Computed values

## gaseous SiFBr2I, name: dibromofluoroiodosilane
ωB97M-V//ωB97X-D3(BJ) results
cation energy change on optimisation from the neutral molecule's geometry: -0.36 eV

## gaseous SiF3(SH), name: trifluoro(sulfanyl)silane
ωB97M-V//ωB97X-D3(BJ) results
cation energy change on optimisation from the neutral molecule's geometry: -0.50 eV

## gaseous SbFCl2, name: dichlorofluoroantimony
ωB97M-V//ωB97X-D3(BJ) results
cation energy change on optimisation from the neutral molecule's geometry: -0.30 eV
anion energy change on optimisation from the neutral molecule's geometry: -1.46 eV

## gaseous AlCl2(OSiMe3), name: dichloro(trimethylsiloxo)aluminium
ωB97M-V//ωB97X-D3(BJ) results
cation energy change on optimisation from the neutral molecule's geometry: -1.00 eV

## gaseous CuH, name: copper monohydride
ωB97M-V//ωB97X-D3(BJ) results
cation energy change on optimisation from the neutral molecule's geometry: 0.01 eV
anion energy change on optimisation from the neutral molecule's geometry: -0.01 eV

## gaseous Ge(allyl)Me3, name: (allyl)trimethylgermane
ωB97M-V//ωB97X-D3(BJ) results
cation energy change on optimisation from the neutral molecule's geometry: -0.76 eV

## gaseous Ti(SH)2, name: bis(sulfanyl)titanium
ωB97M-V//ωB97X-D3(BJ) results
cation energy change on optimisation from the neutral molecule's geometry: -0.22 eV

## gaseous Mo(allyl)3, name: tris(allyl)molybdenum
ωB97M-V//ωB97X-D3(BJ) results
remark: a ground state's spin is unsure
cation energy change on optimisation from the neutral molecule's geometry: -0.58 eV

## gaseous MoF4(OH), name: tetrafluoro(hydroxo)molybdenum
ωB97M-V//ωB97X-D3(BJ) results
remark: a structure keeps a stray imaginary mode
cation energy change on optimisation from the neutral molecule's geometry: -0.54 eV

## gaseous BMe(NH2)2, name: diamino(methyl)borane
ωB97M-V//ωB97X-D3(BJ) results
cation energy change on optimisation from the neutral molecule's geometry: -0.11 eV

## gaseous NbEtCl4, name: tetrachloro(ethyl)niobium
ωB97M-V//ωB97X-D3(BJ) results
cation energy change on optimisation from the neutral molecule's geometry: -1.38 eV
anion energy change on optimisation from the neutral molecule's geometry: -0.39 eV

## gaseous RhCp, name: (cyclopentadienyl)rhodium
ωB97M-V//ωB97X-D3(BJ) results
cation energy change on optimisation from the neutral molecule's geometry: -0.21 eV
anion energy change on optimisation from the neutral molecule's geometry: -0.04 eV

## gaseous AsO2H, name: hydridodioxoarsenic
ωB97M-V//ωB97X-D3(BJ) results
cation energy change on optimisation from the neutral molecule's geometry: -0.43 eV
anion energy change on optimisation from the neutral molecule's geometry: -1.33 eV

## gaseous TiCl3(NSi2H6), name: trichloro(disilylamido)titanium
ωB97M-V//ωB97X-D3(BJ) results
remark: the ion is at best metastable
cation energy change on optimisation from the neutral molecule's geometry: -0.65 eV

## gaseous Mo(iPr)F5, name: pentafluoro(isopropyl)molybdenum
ωB97M-V//ωB97X-D3(BJ) results
remark: DFT may falsely share the charge between the ion's pieces
cation total energy change from the neutral's equilibrium geometry to its own (a weakly bound complex of fragments): -2.93 eV

## gaseous SiCl2(py), name: dichloro(pyridine)silicon
ωB97M-V//ωB97X-D3(BJ) results
cation energy change on optimisation from the neutral molecule's geometry: -0.86 eV
anion energy change on optimisation from the neutral molecule's geometry: -0.40 eV

## gaseous HfCp2(OH), name: bis(cyclopentadienyl)(hydroxo)hafnium
ωB97M-V//ωB97X-D3(BJ) results
cation energy change on optimisation from the neutral molecule's geometry: -0.08 eV

## gaseous NbF5(CO), name: carbonylpentafluoroniobium
ωB97M-V//ωB97X-D3(BJ) results
E(cation, rearranged minimum) − E(cation, neutral geometry): -2.51 eV
anion energy change on optimisation from the neutral molecule's geometry: -1.09 eV

## gaseous TeO2Br2, name: dibromodioxotellurium
ωB97M-V//ωB97X-D3(BJ) results
cation energy change on optimisation from the neutral molecule's geometry: -0.63 eV
anion energy change on optimisation from the neutral molecule's geometry: -1.19 eV

## gaseous POI2, name: diiodooxophosphorus
ωB97M-V//ωB97X-D3(BJ) results
cation energy change on optimisation from the neutral molecule's geometry: -0.88 eV
anion energy change on optimisation from the neutral molecule's geometry: -0.82 eV

## gaseous InH2(NMe2), name: (dimethylamido)dihydridoindium
ωB97M-V//ωB97X-D3(BJ) results
cation energy change on optimisation from the neutral molecule's geometry: -0.45 eV

## gaseous SnCl(NMe2), name: chloro(dimethylamido)tin
ωB97M-V//ωB97X-D3(BJ) results
remark: a structure keeps a stray imaginary mode
cation energy change on optimisation from the neutral molecule's geometry: -0.52 eV

## gaseous Sb(NMe2)3, name: tris(dimethylamido)antimony
ωB97M-V//ωB97X-D3(BJ) results
cation energy change on optimisation from the neutral molecule's geometry: -0.46 eV

## gaseous Ge(OEt), name: ethoxogermanium
ωB97M-V//ωB97X-D3(BJ) results
cation energy change on optimisation from the neutral molecule's geometry: -0.44 eV
anion energy change on optimisation from the neutral molecule's geometry: -0.14 eV

## gaseous Ti(OMe)3(SMe), name: (methanethiolato)trimethoxotitanium
ωB97M-V//ωB97X-D3(BJ) results
cation energy change on optimisation from the neutral molecule's geometry: -0.52 eV

## gaseous HfCl2(NH2), name: amidodichlorohafnium
ωB97M-V//ωB97X-D3(BJ) results
cation energy change on optimisation from the neutral molecule's geometry: -0.22 eV
anion energy change on optimisation from the neutral molecule's geometry: -0.09 eV

## gaseous ZnMe2(PH3), name: dimethyl(phosphine)zinc
ωB97M-V//ωB97X-D3(BJ) results
cation energy change on optimisation from the neutral molecule's geometry: -1.01 eV

## gaseous Cl2, name: chlorine
ωB97M-V//ωB97X-D3(BJ) results
cation energy change on optimisation from the neutral molecule's geometry: -0.12 eV
anion energy change on optimisation from the neutral molecule's geometry: -1.79 eV

## gaseous CH2Ph, name: benzyl radical
ωB97M-V//ωB97X-D3(BJ) results
cation energy change on optimisation from the neutral molecule's geometry: -0.10 eV
anion energy change on optimisation from the neutral molecule's geometry: -0.04 eV

## gaseous NCl2Br, name: bromodichloroamine
ωB97M-V//ωB97X-D3(BJ) results
cation energy change on optimisation from the neutral molecule's geometry: -0.80 eV
change in the anion's energy on relaxing from the neutral's geometry (the anion is much stretched): -1.27 eV

## gaseous InF3(py), name: trifluoro(pyridine)indium
ωB97M-V//ωB97X-D3(BJ) results
cation total energy change from the neutral's equilibrium geometry to its own (a weakly bound complex of fragments): -0.51 eV
anion energy change on optimisation from the neutral molecule's geometry: -0.45 eV

## gaseous RuS, name: ruthenium monosulfide
ωB97M-V//ωB97X-D3(BJ) results
remark: a ground state's spin is unsure
cation energy change on optimisation from the neutral molecule's geometry: -0.02 eV